Simulation summary

| compound | space group | theory | result |
|---|---|---|---|
| CaNb2Rh3 | P4/mmm | r²SCAN | field gradient Vzz (Ca) -4.35 ×10²¹ V/m²; field gradient's asymmetry (Ca) 0.00; quadrupole coupling size (Ca) 4.29 MHz; highest NQR line (Ca) 0.919 MHz; field gradient Vzz (Nb) 2.01 ×10²¹ V/m²; field gradient's asymmetry (Nb) 0.00 |
| Y3NbAl8 | R3m | r²SCAN | shear modulus 78.7 GPa; Young's modulus 186 GPa; Poisson ratio 0.18; density 4.20 g/cm³; hydrostatic bulk modulus 97.9 GPa; universal anisotropy index 0.05 |
| Sb2AsP | Cm | r2SCAN+rVV10 | electron mass within layers 1.1 m_e; electron density of states mass 0.98 m_e; effective density of conduction states at 300 K 2.4e+19 per cm³; distance to the next conduction band 1.32 eV; hole mass 0.19 m_e; hole mass within layers 0.13 m_e |
| PbCr4Se8 | R-3m | r2SCAN+rVV10 | nearest neighbours (Cr–Se) 2.50 Å; nearest neighbours (Pb–Se) 2.97 Å |